Computed values

According to r²SCAN, the (101) facet of Th2Au3Al4Si2 (Cmmm) has a γ_surf of 1.5 J/m^2.

According to r²SCAN+rVV10, the (112) facet of CuAu-ordered In0.5Ga0.5P has a γ_surf of 0.9 J/m^2.

According to r²SCAN+U, the (01-15) facet of NiGeO3 (R3c) has a γ_surf of 1.5 J/m^2.

According to r²SCAN, the (211) facet of MgTe (F-43m) has a γ_surf of 0.5 J/m^2.

According to r²SCAN, the (041) surface of Ba2MgO3 (C2/c) has a γ_surf of 0.7 J/m^2.

At the r²SCAN level, the (100) surface of Sr3GeO (Pnma) shows a γ_surf of 0.6 J/m^2.

According to r²SCAN, the (101) facet of Sc3GaS (Pnma) (remark: perhaps lowered by a distortion) has a γ_surf of 1.2 J/m^2.

According to r²SCAN+rVV10, the (111) surface of Ag2HgGeTeSe3 (Cm) has a γ_surf of 0.4 J/m^2.

According to r²SCAN, the (101) surface of Al5As3S3 (Cm) has a γ_surf of 0.8 J/m^2.

According to r²SCAN+U, the (101) surface of Mn3Ta2O8 (I41/a) has a γ_surf of 1.1 J/m^2.

According to r²SCAN, the (103) facet of Ag4Zn3 (I4/mmm) has a γ_surf of 1.0 J/m^2.

At the r²SCAN+rVV10 level, the (001) facet of Ca3CdO4 (Pmmn) shows a γ_surf of 1.0 J/m^2.

According to r²SCAN+rVV10, the (010) facet of wurtzite-derived BeSiN2 has a γ_surf of 2.8 J/m^2.

At the r²SCAN level, the (100) facet of SrPtIn (Pnma) shows a γ_surf of 0.9 J/m^2.

According to r²SCAN+rVV10, the (001) facet of LiSn4Se5 (I4/m) has a γ_surf of 0.3 J/m^2.

At the r²SCAN level, the (100) facet of Ca3Al3N5 (P-1) shows a γ_surf of 1.4 J/m^2.

According to r²SCAN, the (110) facet of YMgSn (I4/mmm) has a γ_surf of 1.0 J/m^2.

At the r²SCAN level, the (10-11) facet of LaRh6Si4 (P-6m2) shows a γ_surf of 2.0 J/m^2.

At the r²SCAN level, the (321) facet of LaMg4Ag2 (I4/mmm) shows a γ_surf of 0.8 J/m^2.

According to r²SCAN, the (111) surface of ZrNbFe4 (F-43m) has a γ_surf of 2.5 J/m^2.

According to r²SCAN, the (010) surface of NaBa2O (Cmme) has a γ_surf of 0.2 J/m^2.

At the r²SCAN+rVV10 level, the (105) facet of Y3As2S (Immm) shows a γ_surf of 1.1 J/m^2.

At the r²SCAN level, the (010) facet of Zr3NbC (C2/m) shows a γ_surf of 1.8 J/m^2.

At the r²SCAN+rVV10 level, the (10-12) facet of Sc3Sb2S (P-3m1) shows a γ_surf of 0.7 J/m^2.